Relaxed structures from a DFT study of Ge on In's site at the perfect screw dislocation in InP (F-43m)

They can include metastable forms and reference structures, such as a clean host or a free molecule. Learned potentials proposed many of the starting structures, and made any amorphous part.

The defect in the dipole's cell (GeIn287P288, net moment 1 μB), relaxed in r2SCAN:
576
Lattice="22.1075 -20.4519 2.0873 21.4886 20.4519 -2.0897 0 0 16.707" pbc="T T T"
In 31.323 10.637 -1.019
P 14.399 9.725 -0.807
P 28.9 9.834 -0.796
In 14.392 7.169 -0.712
P 26.493 6.429 -0.605
P 21.649 9.806 -0.571
In 16.806 10.592 -0.641
In 24.058 10.679 -0.613
P 16.806 13.148 -0.608
In 26.462 14.109 -0.636
P 19.251 6.376 -0.549
In 21.657 7.25 -0.526
P 24.051 13.237 -0.539
In 19.209 14.024 -0.51
In 19.28 3.824 -0.391
P 19.189 16.578 -0.345
In 21.585 17.465 -0.322
In 42.364 0.419 0.027
P 21.491 20.01 -0.021
In 6.02 0.499 0.108
Ge 31.27 0.587 0.293
P 26.794 -3.755 0.399
In 14.7 -3.076 0.409
P 5.917 3.038 0.416
In 29.221 -2.888 0.503
In 37.425 3.758 0.467
P 12.349 -4.049 0.737
P 35.028 2.85 0.685
In 8.326 3.851 0.676
P 31.637 -7.205 0.841
In 12.286 -6.568 0.82
P 8.329 6.419 0.778
In 32.556 7.218 0.926
P 10.751 9.781 1.008
P 32.552 9.782 1.032
In 10.747 7.215 1.124
P 9.839 -7.255 1.186
In 34.035 -6.358 1.219
P 30.117 6.48 1.249
In 13.175 10.59 1.241
P 34.001 -3.768 1.298
In 30.103 3.951 1.347
In 27.694 10.698 1.322
P 13.231 2.889 1.374
P 15.617 6.337 1.412
P 27.697 13.262 1.415
P 11.151 -0.614 1.519
In 18.026 7.203 1.524
In 25.28 7.284 1.487
P 18.021 9.76 1.462
P 25.279 9.841 1.463
In 20.428 10.633 1.519
In 15.586 13.996 1.468
P 4.944 -3.784 1.646
In 36.438 -3.036 1.639
In 7.342 -2.877 1.566
P 27.723 3.029 1.636
In 15.628 3.779 1.576
P 22.873 6.408 1.568
P 20.42 13.189 1.577
In 22.825 14.065 1.57
P 20.493 2.967 1.728
In 22.891 3.853 1.719
P 22.792 16.618 1.748
In 27.728 0.474 1.944
P 36.293 -0.493 2.029
P 25.361 -0.412 2.036
In 13.46 0.381 1.999
In 20.596 0.422 2.046
P 18.204 -0.466 2.103
In 38.716 0.389 2.108
In 2.381 0.457 2.086
P 7.236 -0.355 2.173
P 20.805 -17.485 2.409
In 23.205 -16.597 2.414
P 23.112 -3.831 2.38
In 18.285 -3.016 2.378
In 25.514 -2.948 2.433
P 15.886 -3.895 2.523
P 38.659 2.927 2.52
In 4.717 3.879 2.521
P 23.182 -14.042 2.565
In 18.332 -13.256 2.609
In 25.59 -13.171 2.641
In 20.739 -9.821 2.611
P 20.734 -7.262 2.554
In 23.141 -6.385 2.559
P 15.921 -14.131 2.722
P 18.33 -10.696 2.669
P 25.592 -10.609 2.667
P 28.01 -7.169 2.712
In 15.895 -6.451 2.664
P 30.478 -3.749 2.698
In 11.038 -3.02 2.697
In 28 -9.732 2.805
P 9.552 3.124 2.836
In 13.486 -9.863 2.887
P 13.491 -7.307 2.922
In 30.434 -6.329 2.891
In 33.814 3.799 2.852
P 33.787 6.36 2.969
In 9.484 0.588 3.088
In 31.213 0.669 3.226
In 31.333 10.668 3.158
P 35.287 -7.305 3.287
In 8.628 -6.333 3.318
P 11.984 6.346 3.264
P 31.365 3.176 3.406
In 11.988 3.775 3.387
In 28.902 7.296 3.379
P 14.385 9.758 3.375
P 28.909 9.853 3.39
P 8.664 -3.758 3.517
In 32.865 -3.032 3.488
In 14.395 7.196 3.469
In 16.8 10.603 3.537
In 26.46 14.098 3.534
P 19.243 6.358 3.631
P 26.493 6.444 3.571
P 21.647 9.796 3.606
In 24.055 10.67 3.565
P 16.794 13.16 3.57
P 24.051 13.227 3.637
P 37.688 -3.901 3.698
P 16.852 2.92 3.714
In 26.5 3.892 3.708
In 21.649 7.238 3.651
In 19.201 14.032 3.67
In 40.084 -3.019 3.841
In 3.704 -2.949 3.781
P 24.107 3.007 3.822
In 19.26 3.801 3.791
P 19.172 16.587 3.839
In 21.572 17.472 3.863
P 29.004 -0.366 4.038
P 40.006 -0.471 4.133
P 21.814 -0.441 4.143
In 16.897 0.383 4.129
In 24.19 0.462 4.114
P 14.459 -0.487 4.245
P 3.533 -0.414 4.166
In 35.282 0.393 4.244
In 42.395 0.419 4.175
In 5.906 0.457 4.249
P 21.465 20.017 4.176
In 21.899 -2.987 4.449
P 24.424 -17.449 4.484
In 19.577 -16.646 4.524
P 19.502 -3.871 4.475
In 19.524 -6.425 4.64
P 26.745 -3.78 4.571
In 14.636 -3.033 4.584
P 32.96 -0.614 4.641
P 5.941 3.019 4.595
P 19.554 -14.088 4.682
P 26.802 -14.018 4.736
In 21.962 -13.209 4.66
P 21.957 -10.65 4.703
In 24.368 -9.777 4.742
P 17.12 -7.299 4.737
P 24.363 -7.216 4.668
In 29.15 -2.894 4.655
In 37.436 3.782 4.66
In 14.719 -13.274 4.846
In 17.124 -9.854 4.772
In 26.773 -6.341 4.768
In 29.21 -13.167 4.92
P 14.718 -10.721 4.933
P 29.209 -10.61 4.911
P 12.196 -3.778 4.887
P 35.036 2.898 4.867
In 8.325 3.964 4.898
P 31.639 -7.247 5.025
In 12.233 -6.372 4.989
P 8.315 6.497 4.969
In 31.632 -9.807 5.143
In 32.547 7.226 5.103
P 10.752 9.789 5.189
P 32.549 9.788 5.206
In 10.754 7.228 5.3
P 9.835 -7.216 5.367
In 34.087 -6.564 5.389
P 30.123 6.442 5.441
P 34.152 -4.044 5.46
In 13.175 10.588 5.456
In 27.683 10.702 5.5
P 13.214 2.828 5.587
In 30.105 3.886 5.559
P 15.608 6.317 5.588
P 18.018 9.755 5.636
P 25.275 9.835 5.643
P 27.68 13.257 5.597
In 7.365 -2.922 5.718
P 22.87 6.407 5.746
In 18.019 7.194 5.701
In 25.276 7.278 5.669
In 20.427 10.631 5.695
P 20.423 13.19 5.75
In 15.584 13.989 5.662
In 22.831 14.069 5.744
P 4.953 -3.8 5.817
In 36.503 -3.079 5.81
P 27.707 3.043 5.802
In 15.614 3.751 5.765
P 20.495 2.966 5.903
In 22.892 3.853 5.897
P 22.805 16.625 5.919
In 9.46 0.552 6.042
In 27.785 0.503 6.103
P 18.198 -0.479 6.2
P 36.559 -0.541 6.205
P 25.396 -0.398 6.222
In 20.581 0.418 6.185
P 7.12 -0.415 6.302
In 38.894 0.396 6.286
In 2.37 0.454 6.303
In 13.359 0.346 6.434
In 18.271 -3.023 6.537
P 20.807 -17.488 6.584
In 23.206 -16.605 6.587
P 23.113 -3.827 6.567
In 25.513 -2.936 6.619
P 23.183 -14.049 6.74
P 20.734 -7.258 6.739
In 23.142 -6.383 6.742
P 15.874 -3.907 6.655
P 38.686 2.924 6.691
In 4.713 3.876 6.674
In 18.34 -13.246 6.791
In 25.59 -13.176 6.82
P 25.583 -10.619 6.842
In 20.743 -9.816 6.794
In 15.893 -6.461 6.823
P 30.408 -3.801 6.832
P 15.931 -14.111 6.912
P 18.334 -10.687 6.854
P 27.989 -7.205 6.882
P 32.926 -0.6 6.907
In 13.483 -9.861 7.026
In 27.996 -9.764 6.979
P 13.479 -7.304 7.019
P 9.541 2.988 6.967
In 33.741 3.787 7.045
In 30.406 -6.362 7.057
In 11.045 -3.128 7.13
P 33.769 6.354 7.144
In 31.324 10.648 7.34
In 32.836 -3.119 7.407
P 11.969 6.343 7.438
P 35.282 -7.311 7.54
In 8.609 -6.352 7.511
In 11.94 3.777 7.54
In 28.891 7.306 7.54
P 11.153 -0.611 7.611
P 31.332 3.021 7.598
In 14.391 7.171 7.647
P 14.395 9.728 7.558
P 28.898 9.854 7.563
P 8.616 -3.793 7.731
P 26.492 6.433 7.749
In 16.804 10.593 7.716
In 24.061 10.678 7.744
In 26.465 14.105 7.721
P 19.254 6.374 7.808
In 21.661 7.247 7.832
P 21.652 9.804 7.785
P 16.801 13.149 7.753
P 24.053 13.236 7.817
In 19.205 14.025 7.847
P 37.677 -3.911 7.917
P 16.888 2.933 7.897
In 26.505 3.878 7.904
In 40.069 -3.024 8.038
In 3.719 -2.938 7.952
P 24.104 3.004 8.001
In 19.284 3.822 7.969
P 19.181 16.578 8.017
In 21.579 17.463 8.037
P 28.888 -0.426 8.239
In 35.129 0.338 8.159
P 3.618 -0.399 8.348
P 21.766 -0.437 8.317
In 17.109 0.406 8.305
In 24.156 0.455 8.274
P 21.483 20.008 8.347
P 14.776 -0.532 8.399
P 39.99 -0.482 8.387
In 42.371 0.417 8.39
In 31.219 0.571 8.442
In 6.019 0.498 8.465
P 19.477 -3.865 8.649
In 21.878 -2.983 8.623
P 24.417 -17.448 8.665
In 19.592 -16.635 8.703
P 26.741 -3.805 8.746
In 21.969 -13.21 8.835
P 24.359 -7.227 8.847
In 19.509 -6.421 8.817
In 14.704 -3.073 8.765
In 29.152 -2.932 8.843
P 5.917 3.038 8.772
In 37.405 3.743 8.814
P 19.563 -14.083 8.859
P 26.804 -14.018 8.915
P 21.959 -10.654 8.88
In 24.368 -9.783 8.921
P 17.1 -7.29 8.917
In 26.768 -6.359 8.942
In 14.699 -13.257 9.025
In 17.108 -9.85 8.952
P 35.001 2.825 8.998
In 8.325 3.852 9.031
In 29.206 -13.147 9.131
P 14.691 -10.693 9.11
P 29.212 -10.593 9.101
P 12.352 -4.045 9.092
P 8.329 6.419 9.134
P 31.63 -7.224 9.199
In 12.289 -6.563 9.176
In 31.64 -9.789 9.325
In 32.557 7.229 9.286
P 10.749 9.784 9.367
P 32.554 9.791 9.39
P 9.841 -7.246 9.542
In 10.747 7.218 9.48
In 34.031 -6.384 9.564
P 34.006 -3.802 9.62
P 30.116 6.501 9.611
In 13.168 10.61 9.603
P 13.231 2.891 9.729
In 30.122 3.971 9.686
In 27.698 10.694 9.691
P 15.617 6.339 9.769
In 25.286 7.283 9.846
P 18.02 9.761 9.818
P 25.282 9.84 9.821
P 27.7 13.258 9.775
In 15.573 14.011 9.822
In 7.343 -2.878 9.921
P 11.152 -0.613 9.873
In 15.628 3.78 9.932
P 22.88 6.405 9.926
In 18.026 7.204 9.879
In 20.428 10.634 9.873
P 20.418 13.19 9.931
In 22.824 14.064 9.924
P 4.946 -3.787 10.002
In 36.431 -3.029 9.981
P 27.741 3.018 9.974
P 20.501 2.965 10.088
In 22.9 3.848 10.082
P 22.791 16.617 10.103
P 36.241 -0.491 10.343
In 27.697 0.453 10.304
P 25.328 -0.42 10.401
In 13.462 0.383 10.354
In 20.607 0.421 10.416
In 2.374 0.455 10.446
P 18.212 -0.465 10.464
P 7.237 -0.356 10.529
In 38.674 0.378 10.453
P 23.099 -3.838 10.735
In 18.288 -3.015 10.737
P 20.804 -17.487 10.769
In 23.204 -16.6 10.772
In 25.501 -2.955 10.786
P 23.179 -14.045 10.921
P 20.727 -7.268 10.909
In 23.133 -6.392 10.915
P 15.889 -3.893 10.879
P 38.637 2.918 10.871
In 4.716 3.879 10.877
In 18.327 -13.264 10.964
In 25.587 -13.177 10.997
P 18.326 -10.703 11.023
P 25.586 -10.617 11.022
In 20.735 -9.827 10.967
In 15.898 -6.449 11.02
P 30.451 -3.771 11.016
P 15.916 -14.142 11.072
P 27.999 -7.185 11.063
In 11.04 -3.02 11.052
In 13.489 -9.858 11.245
In 27.994 -9.742 11.161
In 30.419 -6.333 11.241
P 9.553 3.126 11.191
In 33.782 3.761 11.201
P 13.493 -7.303 11.278
In 31.316 0.558 11.344
P 33.783 6.332 11.315
In 9.486 0.59 11.442
In 31.333 10.661 11.519
P 11.984 6.35 11.619
P 35.271 -7.283 11.659
In 8.63 -6.333 11.677
P 31.352 3.085 11.724
In 11.988 3.778 11.741
P 14.382 9.768 11.731
In 32.837 -2.974 11.755
In 14.393 7.204 11.823
In 28.918 7.269 11.76
P 28.914 9.833 11.758
P 8.666 -3.759 11.873
P 26.501 6.437 11.93
In 16.797 10.611 11.889
In 24.055 10.669 11.92
P 16.788 13.169 11.921
In 26.461 14.097 11.89
In 26.526 3.882 12.048
P 19.244 6.357 11.984
In 21.65 7.238 12.003
P 21.647 9.795 11.959
P 24.052 13.225 11.991
In 19.196 14.036 12.022
P 37.661 -3.886 12.059
In 3.703 -2.951 12.136
P 16.854 2.919 12.068
In 19.262 3.8 12.146
In 40.061 -3.015 12.198
P 24.128 3.003 12.183
P 19.164 16.592 12.19
In 21.565 17.473 12.215
P 29.059 -0.35 12.349
P 39.96 -0.468 12.493
P 3.534 -0.416 12.521
P 21.836 -0.438 12.516
In 16.898 0.382 12.485
In 42.358 0.416 12.533
In 24.221 0.457 12.502
P 21.456 20.019 12.523
P 14.459 -0.488 12.6
In 35.16 0.326 12.588
In 5.906 0.457 12.604
P 24.423 -17.45 12.841
P 19.506 -3.872 12.833
In 21.905 -2.986 12.809
In 19.559 -16.654 12.877
P 26.75 -3.78 12.916
In 14.636 -3.034 12.94
P 32.858 -0.666 12.89
P 5.943 3.02 12.949
P 19.547 -14.094 13.038
In 21.956 -13.213 13.015
P 24.362 -7.218 13.022
In 19.524 -6.427 12.997
In 29.152 -2.867 12.97
In 37.404 3.758 13.015
P 26.802 -14.017 13.092
P 21.954 -10.654 13.058
In 17.121 -9.861 13.127
In 24.365 -9.778 13.096
P 17.12 -7.304 13.092
In 26.772 -6.338 13.116
In 14.711 -13.289 13.198
P 12.196 -3.781 13.242
P 35.008 2.854 13.212
In 29.21 -13.162 13.276
P 14.716 -10.733 13.287
P 29.211 -10.606 13.267
In 12.233 -6.375 13.345
In 8.325 3.967 13.252
P 8.316 6.501 13.323
P 31.638 -7.231 13.377
In 31.631 -9.79 13.499
In 32.547 7.191 13.454
P 10.752 9.799 13.542
P 32.548 9.759 13.561
P 9.835 -7.222 13.725
In 10.755 7.236 13.653
In 34.074 -6.491 13.758
P 34.092 -3.967 13.817
P 30.143 6.354 13.812
In 13.171 10.609 13.809
P 13.213 2.828 13.939
In 30.149 3.766 13.906
P 15.608 6.317 13.937
In 27.683 10.698 13.856
In 25.276 7.273 14.021
P 18.018 9.757 13.984
P 25.275 9.831 13.997
In 20.426 10.633 14.045
P 27.679 13.253 13.952
In 15.581 13.999 14.015
In 7.366 -2.923 14.071
In 15.613 3.751 14.116
P 22.87 6.406 14.099
In 18.017 7.196 14.051
P 20.423 13.192 14.098
In 22.83 14.07 14.095
P 4.954 -3.801 14.17
In 36.46 -3.061 14.173
P 27.721 3.038 14.161
In 22.898 3.853 14.245
P 20.499 2.965 14.256
P 22.805 16.626 14.267
In 27.904 0.506 14.441
In 9.46 0.553 14.394
In 20.584 0.418 14.544
P 18.201 -0.481 14.555
P 36.463 -0.526 14.594
P 25.489 -0.386 14.602
In 38.816 0.381 14.648
P 7.121 -0.416 14.655
In 2.363 0.456 14.652
In 13.355 0.345 14.786
P 20.795 -17.489 14.936
In 23.197 -16.606 14.94
P 23.133 -3.82 14.925
In 18.271 -3.025 14.892
P 15.875 -3.913 15.009
In 25.539 -2.929 14.971
P 38.672 2.92 15.045
In 4.712 3.879 15.026
P 23.182 -14.049 15.093
In 18.328 -13.255 15.146
In 20.74 -9.817 15.149
P 20.74 -7.257 15.095
In 23.149 -6.378 15.097
In 25.589 -13.171 15.174
P 18.331 -10.694 15.209
P 25.587 -10.613 15.196
P 27.998 -7.189 15.233
In 15.89 -6.468 15.178
P 30.413 -3.764 15.173
P 15.918 -14.131 15.266
In 27.999 -9.75 15.332
P 9.542 2.988 15.319
In 13.479 -9.876 15.38
P 13.477 -7.316 15.374
In 30.412 -6.327 15.405
In 33.737 3.702 15.411
In 11.043 -3.129 15.483
P 33.745 6.287 15.501
P 32.837 -0.438 15.594
In 32.813 -3.001 15.794
P 11.97 6.343 15.789
P 35.276 -7.287 15.894
In 8.607 -6.355 15.866
In 11.94 3.777 15.892
In 28.9 7.281 15.879
P 11.15 -0.613 15.964
P 8.614 -3.796 16.085
P 31.317 2.837 16.053
P 16.885 2.933 16.246
P 37.667 -3.901 16.267
In 3.719 -2.936 16.302
In 26.506 3.876 16.254
In 40.062 -3.022 16.39
P 24.106 3.003 16.352
P 29.105 -0.324 16.634
In 35.086 0.345 16.632
In 24.181 0.455 16.619
P 14.771 -0.535 16.75
P 39.98 -0.478 16.728
P 3.619 -0.397 16.694
P 21.785 -0.434 16.668
In 17.102 0.405 16.654
P 24.415 -17.446 17.015
P 19.482 -3.866 17.002
In 21.885 -2.981 16.975
In 19.58 -16.639 17.055
P 19.562 -14.083 17.212
In 21.968 -13.205 17.188
P 21.968 -10.646 17.233
P 24.382 -7.205 17.201
In 19.508 -6.424 17.17
P 26.806 -14.014 17.267
In 17.098 -9.862 17.305
In 24.377 -9.767 17.273
P 17.098 -7.299 17.27
In 26.795 -6.323 17.293
In 14.678 -13.291 17.379
In 29.208 -13.14 17.484
P 14.68 -10.719 17.463
P 29.216 -10.584 17.454
In 31.643 -9.775 17.677
